niobium(IV) fluoride (space group I4/mmm, tetragonal) by r²SCAN+rVV10 -> mean atomic volume 12.9 Å³/atom
NiAl3 (space group Pnma) by r2SCAN meta-GGA -> mean atomic volume 14.3 Å³/atom
ordered Ba₁.₅Sr₀.₅MgS₂Br₂ (space group Amm2, orthorhombic) by HSE06 hybrid DFT -> mean atomic volume 28.8 Å³/atom
Li3AlCu12 (space group Im-3m) by r2SCAN meta-GGA -> mean atomic volume 11.7 Å³/atom
Co₃Cu (space group R3̄m, rhombohedral) by DFT (PBEsol) -> mean atomic volume 10.6 Å³/atom
Ba₂Rh (space group P3̄m1, trigonal) by PET-MAD-S 1.6 (machine-learned potential) -> mean atomic volume 40.5 Å³/atom
Co₄CuAgSn₈ (space group C2/m, monoclinic) by r2SCAN meta-GGA -> mean atomic volume 19.0 Å³/atom
Ba2SeH2 (space group P-3m1) by PET-OMat-S (machine-learned potential) -> mean atomic volume 27.8 Å³/atom